Calculated properties

Calculations on K₂MgCl₂I₂ in I4/mmm, #139 with r2SCAN meta-GGA yield an average electron effective mass of 0.44 m0.